Calculated properties

1. tetragonal PtNi4Cu4 (110) surface in I4/mmm, thickness t = 10.7 Å: HSE06 density of states N(E) averaged over approximately E_F ± 0.2 eV 0.500 states/eV per atom
2. orthorhombic Mo12PtSi3 in Pmmm, neutral C at an interstitial site (C_i), 32-atom host supercell: HSE06 density of states N(E) averaged over approximately E_F ± 0.4 eV 0.394 states/eV per atom